Simulation summary

| Crystal | System | Method | Remark | Result |
|---|---|---|---|---|
| TS of Si(CH3)3(OCH3) + Si(OOH)(OSiH3)3 → Si(CH3)3(OOSi(OSiH3)3) + CH3OH (gas phase) | singlet path; second reactant: a molecular model of a hydroperoxide; surface modeled: silica | ωB97X-D3(BJ) | - | interatomic distance R(Si-O) of the cleaving bond 1.86 Å; Mayer bond order of the scissile silicon–oxygen bond 0.67; interatomic distance R(H-O) of the cleaving bond 1.58 Å; Mayer bond order of the scissile hydrogen–oxygen bond 0.13; d(Si–O) of the forming bond 2.16 Å; Mayer bond order (MBO) of the Si–O bond being formed 0.42 |
| fourth transition state in the aqueous cleavage of the Si-O bond of Si(OSiH3)2(NH2)-OSiH3 (a cluster model of silicon oxynitride) by HF | 3 further explicit waters, etchant at 1 mol/L, associative path; at this point: Si-O breaks | B3LYP-D4/C-PCM | the vibrations don't confirm a saddle | length of the Si–O bond to the leaving group 2.816 Å; abs(ν_imag) 27 cm^-1 |
| second transition state in the aqueous cleavage of the Si-O bond of Si(OH)3-OGe(OH)3 (a cluster model of SiGe's oxide) by HF2⁻ | 3 further explicit waters, etchant at 1 mol/L, associative path; at this point: H transfer | B3LYP-D4/C-PCM | - | length of the Si–O bond to the leaving group 1.824 Å; abs(ν_imag) 524 cm^-1 |
| first intermediate in the aqueous cleavage of the Si-O bond of Si(OH)3-OC2H5 (a cluster model of deposited SiO2) by HF2⁻ | 3 further explicit waters, etchant at 1 mol/L, associative path; at this point: adduct | B3LYP-D4/C-PCM | - | length of the Si–O bond to the leaving group 1.740 Å; internuclear separation R(Si–F) of the new bond 1.765 Å; new bond–leaving group bond angle 177 degrees |
| the second transition state in the aqueous cleavage of the Si-O bond of Si(OSiH3)3-OH (a cluster model of SiO2) by HF2⁻ with NH4⁺ | 3 further explicit waters, etchant at 1 mol/L, its parts already together, associative path; at this point: H transfer | B3LYP-D4/C-PCM | - | length of the Si–O bond to the leaving group 1.795 Å; abs(ν_imag) 153 cm^-1 |
| fourth transition state in the aqueous cleavage of the Si-O bond of SiF3-OGe(OH)3 (a cluster model of SiGe's oxide) by acid hydrolysis with H3O⁺ | 3 further explicit waters, etchant at 1 mol/L, associative path; at this point: Si-O breaks | B3LYP-D4/C-PCM | - | length of the Si–O bond to the leaving group 2.197 Å; abs(ν_imag) 109 cm^-1 |
| third transition state in the aqueous cleavage of the Si-O bond of Si(OH)2F-OSiH3 (a cluster model of SiO2) by water (helped by HF) | 3 further explicit waters, etchant at 1 mol/L, associative path; at this point: Si-O breaks | B3LYP-D4/C-PCM | - | length of the Si–O bond to the leaving group 2.246 Å; abs(ν_imag) 144 cm^-1 |
| the second intermediate in the aqueous cleavage of the Si-O bond of Si(NH2)3-OSiH3 (a cluster model of silicon oxynitride) by HF | 3 further explicit waters, etchant at 1 mol/L, associative path; at this point: adduct | B3LYP-D4/C-PCM | - | length of the Si–O bond to the leaving group 1.667 Å |
| first transition state in the aqueous cleavage of the Si-O bond of Si(OH)3-OSiH3 (a cluster model of SiO2) by NH2OH (by its O) | 3 further explicit waters, etchant at 1 mol/L, associative path; at this point: Si-O forms | B3LYP-D4/C-PCM | - | length of the Si–O bond to the leaving group 1.666 Å; abs(ν_imag) 126 cm^-1; incipient Si–O bond length 2.383 Å; angle of the bond being formed to the leaving-group bond 175 degrees |
| first intermediate in the aqueous cleavage of the Si-O bond of SiF2-O in the ring SiF2O(SiH2O) (a cluster model of strained SiO2) by water | 3 further explicit waters, in pure water, associative path; at this point: adduct | B3LYP-D4/C-PCM | - | length of the Si–O bond to the leaving group 1.795 Å |
| the first transition state in the aqueous cleavage of the Si-O bond of SiH(OH)2-OSiH3 (a cluster model of hydrogen silsesquioxane) by H3PO4 | 3 further explicit waters, etchant at 1 mol/L, associative path; at this point: Si-O forms | B3LYP-D4/C-PCM | - | length of the Si–O bond to the leaving group 1.637 Å; abs(ν_imag) 119 cm^-1; incipient Si–O bond length 2.215 Å; angle of the bond being formed to the leaving-group bond 81 degrees |
| second transition state in the aqueous cleavage of the Si-O bond of Si(OH)3-OAl(OH)3⁻ (a cluster model of a silicate of Al) by water (helped by H3PO4) | 3 further explicit waters, etchant at 1 mol/L, associative path; at this point: H transfer | B3LYP-D4/C-PCM | - | length of the Si–O bond to the leaving group 1.899 Å; abs(ν_imag) 617 cm^-1 |
| the first transition state in the aqueous cleavage of the Si-O bond of Si(CH3)2(OH)-OSi(OH)3 (a cluster model of a low-k organosilicate) by HF | 3 further explicit waters, etchant at 1 mol/L, associative path; at this point: Si-F forms | B3LYP-D4/C-PCM | - | length of the Si–O bond to the leaving group 1.723 Å; abs(ν_imag) 143 cm^-1; incipient Si–F bond length 2.233 Å; angle of the bond being formed to the leaving-group bond 170 degrees |
| second transition state in the aqueous cleavage of the Si-O bond of Si(OCH3)2(CH2OC(O)(C(CH3)(=CH2)))-OCH3 by OH⁻ | 3 further explicit waters, etchant at 1 mol/L, associative path; at this point: Si-O breaks and 2 H transfers | B3LYP-D4/C-PCM | - | length of the Si–O bond to the leaving group 2.521 Å; abs(ν_imag) 82 cm^-1 |
| the fourth transition state in the aqueous cleavage of the Si-O bond of SiF3-OSi(OH)2F (a cluster model of SiO2) by HF2⁻ | 3 further explicit waters, etchant at 1 mol/L, associative path; at this point: Si-O breaks | B3LYP-D4/C-PCM | - | length of the Si–O bond to the leaving group 2.982 Å; abs(ν_imag) 51 cm^-1 |
| first transition state in the aqueous cleavage of the Si-O bond of Si(OH)3-OHf(OH)3 (a cluster model of a silicate of Hf) by water | 3 further explicit waters, in pure water, associative path; at this point: Si-O forms and H transfer | B3LYP-D4/C-PCM | - | length of the Si–O bond to the leaving group 1.703 Å; abs(ν_imag) 405 cm^-1; incipient Si–O bond length 1.905 Å; angle of the bond being formed to the leaving-group bond 85 degrees |
| the second intermediate in the aqueous cleavage of the Si-O bond of Si(OH)-O at a corner of the cage Si4O6, whose other corners bear H (a cluster model of SiO2) by water | 3 further explicit waters, in pure water, associative path; at this point: adduct | B3LYP-D4/C-PCM | - | length of the Si–O bond to the leaving group 1.799 Å |
| intermediate in the aqueous cleavage of the Si-O bond of Si(CH3)2-O in the ring Si(CH3)2O(SiH2O)2 (a cluster model of a low-k organosilicate) by HF | 3 further explicit waters, etchant at 1 mol/L, associative path; at this point: adduct | B3LYP-D4/C-PCM | - | length of the Si–O bond to the leaving group 1.928 Å; internuclear separation R(Si–F) of the new bond 1.761 Å; new bond–leaving group bond angle 174 degrees |
| fifth transition state in the aqueous cleavage of the Si-O bond of Si(NH2)2(OH)-OSiH3 (a cluster model of silicon oxynitride) by water (helped by H3PO4) | 3 further explicit waters, etchant at 1 mol/L, associative path; at this point: Si-O breaks | B3LYP-D4/C-PCM | - | length of the Si–O bond to the leaving group 1.671 Å; abs(ν_imag) 68 cm^-1 |
| TS of Si(CH3)3(OCH3) + Si(OH)(CH3)(OSiH3)2 → Si(CH3)(OSiH3)2(OSi(CH3)3) + CH3OH (gas phase) | singlet path; second reactant: a molecular model of a silanol beside a methyl; surface modeled: a low-k organosilicate | ωB97X-D3(BJ) | - | interatomic distance R(Si-O) of the cleaving bond 1.88 Å; Mayer bond order of the scissile silicon–oxygen bond 0.68; interatomic distance R(H-O) of the cleaving bond 1.41 Å; Mayer bond order of the scissile hydrogen–oxygen bond 0.22; d(Si–O) of the forming bond 2.05 Å; Mayer bond order (MBO) of the Si–O bond being formed 0.52 |
| reactant complex of the gas-phase reaction CH3CH2OH + Si(OH)3(Si(OH)3) → SiH(OH)3 + Si(OH)3(OCH2CH3) | singlet; second reactant: a molecular model of an oxygen vacancy, which is an Si-Si bond; surface modeled: silica | ωB97X-D3(BJ) | - | r(Si–O) for the bond made in the reaction 3.59 Å; Mayer bond index of the Si-O bond that the reaction creates 0.02 |
| product complex of the gas-phase reaction Si(OCH3)3(CH2CH2CH3) + Si(OH)3(Si(OH)3) → Si(OCH3)2(Si(OH)3)(CH2CH2CH3) + Si(OH)3(OCH3) | singlet; second reactant: a molecular model of an oxygen vacancy, which is an Si-Si bond; surface modeled: silica | ωB97X-D3(BJ) | - | Si–O distance (bond broken in the reaction) 4.38 Å; Mayer bond order for the silicon–oxygen bond that undergoes cleavage in the reaction 0.00; Si–Si distance (breaking bond) 4.12 Å; Mayer bond order of the Si-Si bond cleaved in the reaction 0.00; internuclear distance R(Si–Si) of the bond created by the reaction 2.34 Å; MBO(Si–Si) for the bond made in the reaction 0.88 |
| third transition state in the aqueous cleavage of the Si-O bond of Si(OSiH3)(CH3)2-OSiH3 (a cluster model of a low-k organosilicate) by water | 3 further explicit waters, in pure water, associative path; at this point: Si-O breaks and 2 H transfers | B3LYP-D4/C-PCM | - | length of the Si–O bond to the leaving group 1.895 Å; abs(ν_imag) 345 cm^-1 |
| transition state in the aqueous cleavage of the Si-O bond of Si(CH3)3-OSiH3 (a cluster model of a low-k organosilicate) by H2PO4⁻ | 3 further explicit waters, etchant at 1 mol/L, direct path with no adduct; at this point: Si-O forms and Si-O breaks | B3LYP-D4/C-PCM | - | length of the Si–O bond to the leaving group 2.487 Å; abs(ν_imag) 117 cm^-1; incipient Si–O bond length 1.792 Å; angle of the bond being formed to the leaving-group bond 170 degrees |